We ran DFT-r2SCAN on the Hf-Zr-Pd compound HfZrPd (space group I4mm, #107) and found that its bulk modulus B_0 is 135 GPa.
We ran DFT-r2SCAN on hexagonal ErH3 and found that its bulk modulus B_0 is 88 GPa. Measurements on ErH3 (hexagonal (hcp metal sublattice), P-3c1) find a bulk modulus of 70 GPa (pressure derivative fixed at 4, equation of state fit).
We ran r2SCAN+rVV10 on C12H14Cl2N2O8 (space group P-1, #2) and found that its bulk modulus B_0 is 17 GPa.
We ran DFT-r2SCAN on BaCoRuGe2 (space group I-4m2) and found that its bulk modulus B_0 is 65 GPa.
We ran DFT-r2SCAN on strontium iridium oxide (Sr3IrO6) (space group R-3, #148) and found that its bulk modulus B_0 is 100 GPa.
When yttrium nickel copper germanide (Y2Ni3CuGe4) (space group P-4m2, #115) is calculated with DFT-r2SCAN, the bulk modulus B_0 is 129 GPa.
We ran r2SCAN+U+rVV10 on aluminum titanium chloride (Al2TiCl8) (space group C2/c, #15) and found that its bulk modulus B_0 is 12 GPa.
We ran DFT-r2SCAN on Cu2HgSiSe4 (space group Pmn21, #31) and found that its bulk modulus B_0 is 66 GPa.
We ran DFT-r2SCAN on NbRh2 (space group Cmmm) and found that its bulk modulus B_0 is 256 GPa.
When strontium rhodium zinc germanide (Sr2RhZn3Ge4) (space group P-4m2, #115) is calculated with DFT-r2SCAN, the bulk modulus B_0 is 72 GPa.
We ran DFT-r2SCAN on yttrium iridium carbide (YIrC2) (space group Amm2, #38) and found that its bulk modulus B_0 is 173 GPa.
When ZnAl3 (space group R-3m) is calculated with DFT-r2SCAN, the bulk modulus B_0 is 92 GPa.